Simulation summary

compound  symmetry  case  theory  remark  result
MgInAlTe4  I-4  Hf substituting for In, 1 in 5  MS1  -  computed widest gap near the Fermi level 1.567 eV; computed gap between filled and empty levels 0.298 eV
Co2ZnSi  -  (110) surface slab, about 11 Å thick (on the ordered crystal's own axes), with Ni for the outermost Co  PBEsol  -  work function 4.87 eV
cubic AuAgSb  F-43m, cubic  (110) facet, 18.2 Å film  HSEsol  -  density of states within about 0.2 eV of the Fermi level 0.338 states/eV per atom
CdZnS2  Pmn21  (110) surface, 13.7 Å film  MS-B86bl  -  ionization energy 5.88 eV
Ti4MoIr3  I4/mmm  (100) surface, 8.8 Å film  r²SCAN  -  mean distance to the nearest neighbour 2.606 Å; distance between the film's outermost nuclei 6.687 Å; shortest distance between two atoms 2.528 Å
monoclinic AuBiOSe  P21, monoclinic  substitutional N impurity at the O site (N_{O}) (site 1 of 2), 1 in 8  PBEsol  -  substitution energy 3.59 eV
cubic BaSrMg4  F-43m, cubic  neutral H interstitial (H_{i}), 24-atom cell, from the pure elements  HSE06  doubtful: it includes the strain energy of another functional's geometry  formation energy -0.37 eV
monoclinic KAlTi2O6  C2/c, monoclinic  (110) facet, 13.5 Å film  HSE06  -  computed smallest direct gap 5.623 eV